With r²SCAN+rVV10, we obtain for bare TiO2-terminated tetragonal SrTiO3(001) after adsorption of 9.9 HCl per nm² (1.21 nm² surface cell) (remark: a rebuilt layer, which a real surface needn't reach) a mean Bader charge before the modification (lifted surface Sr bonded to 5 Cl of the added atoms) of 1.62 e, a mean Bader charge after the modification (lifted surface Sr bonded to 5 Cl of the added atoms) of 1.64 e, a mean length of the intact back bonds to O before the modification (lifted surface Sr bonded to 5 Cl of the added atoms) of 2.678 Å and a mean length of the intact back bonds to O after the modification (lifted surface Sr bonded to 5 Cl of the added atoms) of 2.946 Å.